DFT results

Task: estimate the r2SCAN result for Cu2GaAlSe2S2 (C2).
Answer: density 4.62 g/cc, energy relative to competing phases 30 meV/atom and atomization energy per atom 3.89 eV/atom

Task: estimate the PBEsol result for tetragonal Ba2O8Si2Ti (P4bm).
Answer: density 4.47 g/cc and energy relative to competing phases -7 meV/atom
Experimentally, it has a density of 4.43 g/cm³ (fresnoite).

Task: estimate the r2SCAN+rVV10 result for monoclinic Mg2O8Si3 (C2/m).
Answer: density 3.72 g/cc, energy relative to competing phases 108 meV/atom and atomization energy per atom 6.14 eV/atom

Q: What does r2SCAN give for tetragonal Ba2O4Sc (I4/mmm)?
A: The density is 5.48 g/cc, the energy relative to competing phases is 55 meV/atom, the atomization energy per atom is 5.77 eV/atom and the DOS at EF is 0.61 per eV per atom.